Calculated properties

compound, symmetry, case, method, remark, result
MoTaTe₄ (molybdenum tantalum telluride), "P6̄m2, hexagonal", -, rev-vdW-DF2, "doubtful: the average over energy may be far from the value at the Fermi level itself, and can even change the other way", electronic density of states near the Fermi level (within about 0.4 eV) 0.445 states/eV per atom
TiPtSe₂Te₂, "Pm, monoclinic", "neutral V_Ti defect, 24-atom cell", rev-vdW-DF2, -, electronic density of states near the Fermi level (within about 0.4 eV) 0.377 states/eV per atom
CrAsBr, "P3m1, trigonal", "Se_Br defect, 1 in 9", LDA, -, electronic density of states near the Fermi level (within about 0.4 eV) 0.585 states/eV per atom; spin polarisation in the vicinity of the Fermi level 57.21 %; net spin magnetization integrated over the cell 17.79 μB; largest single-site spin moment (m_max) 2.857 μB
Fe-Co-Ni compound Fe₃Co₂Ni, "P4/mmm, tetragonal", -, r²SCAN, -, electronic density of states near the Fermi level (within about 0.4 eV) 0.742 states/eV per atom; spin polarisation in the vicinity of the Fermi level -64.07 %; largest single-site spin moment (m_max) 2.997 μB
LaPd₂Ge₂ (lanthanum palladium germanide), "I4/mmm, tetragonal", "neutral La_Pd defect, 25-atom cell", GGA-PBE, -, electronic density of states near the Fermi level (within about 0.4 eV) 0.476 states/eV per atom
C14 TaCo2, P63/mmc, -, GGA-PBEsol, -, electronic density of states near the Fermi level (within about 0.4 eV) 1.400 states/eV per atom
NbWS2Se2, -, "neutral Se-on-S antisite (next to 1 Nb and 2 W) in a sheet, 36-atom cell", GGA-PBEsol, -, electronic density of states near the Fermi level (within about 0.4 eV) 0.478 states/eV per atom
YRu₂Si₂ (yttrium ruthenium silicide), "I4/mmm, tetragonal", "neutral Ruᵢ defect, 25-atom cell", r²SCAN, -, electronic density of states near the Fermi level (within about 0.4 eV) 0.465 states/eV per atom
ZnSnCTe, "R3m, rhombohedral", "neutral Sn_Zn defect, 28-atom cell", GGA-PBE, -, electronic density of states near the Fermi level (within about 0.4 eV) 0.217 states/eV per atom
MgSnSb₂ (magnesium tin antimonide), "R3m, rhombohedral", -, AM05, -, electronic density of states near the Fermi level (within about 0.4 eV) 0.211 states/eV per atom
Pb2GeSi5, Cmm2, "Al substituting for Pb, 25% Al", revPBE, -, electronic density of states near the Fermi level (within about 0.4 eV) 0.197 states/eV per atom
Ru-Rh-Al compound Ru₂RhAl₃, "P3̄m1, trigonal", -, GGA-PBEsol, doubtful, electronic density of states near the Fermi level (within about 0.4 eV) 0.522 states/eV per atom
PtInSn, Pmmn, -, GGA-PBEsol, -, electronic density of states near the Fermi level (within about 0.4 eV) 0.335 states/eV per atom; G_VRH 34.41 GPa; E_VRH 93.23 GPa
RuIrO4, Cmmm, "N substituting for O (next to 2 Ir and 1 Ru), under -1.5% of biaxial strain in the (100) plane ({110} on the underlying tetragonal axes), 1 in 16", LDA, -, electronic density of states near the Fermi level (within about 0.4 eV) 0.490 states/eV per atom
Nb₃Mo₃Al₂C₄ (niobium molybdenum aluminum carbide), "P3̄m1, trigonal", "Ti_Mo defect (6-fold site), 11.1% Ti", GGA-PBE, -, electronic density of states near the Fermi level (within about 0.4 eV) 0.426 states/eV per atom
ordered W₀.₂₅Mo₀.₇₅S₀.₂₅Te₁.₇₅, "Pm, monoclinic", -, optB88-vdW, -, electronic density of states near the Fermi level (within about 0.4 eV) 0.338 states/eV per atom
EuGe2-type barium disilicide, -, "Sr_Ba defect, 1 in 9", GGA-PBE, -, electronic density of states near the Fermi level (within about 0.4 eV) 0.321 states/eV per atom
Au-Tl compound AuTl₂, "I4/mcm, tetragonal", "Pb_Tl defect, 25% Pb", WC+SOC, -, electronic density of states near the Fermi level (within about 0.4 eV) 0.438 states/eV per atom
ordered CdTe₀.₇₅S₀.₂₅, "Pm3̄m, cubic", -, GGA-PBE, doubtful, electronic density of states near the Fermi level (within about 0.4 eV) 0.303 states/eV per atom
ordered YTiGe₀.₅Si₀.₅, "P4mm, tetragonal", "Ga_Ge defect, 1 in 4", LDA, -, electronic density of states near the Fermi level (within about 0.4 eV) 1.107 states/eV per atom
MoSiC₂, "P6₃mc, hexagonal", "N_C defect (next to 1 Mo and 3 Si), 25% N", GGA-PBE, -, electronic density of states near the Fermi level (within about 0.4 eV) 0.512 states/eV per atom
PtPdSi2, P21/m, -, GGA-PBEsol, -, electronic density of states near the Fermi level (within about 0.4 eV) 0.252 states/eV per atom
ZrTa3C4, Pm-3m, "Si substituting for C (next to 4 Ta and 2 Zr), 1 in 16", GGA-PBEsol, -, electronic density of states near the Fermi level (within about 0.4 eV) 0.319 states/eV per atom
LiFeP (lithium iron phosphide), "P4/nmm, tetragonal", "Co_Fe defect, 1 in 8", vdW-DF-cx, -, electronic density of states near the Fermi level (within about 0.4 eV) 0.460 states/eV per atom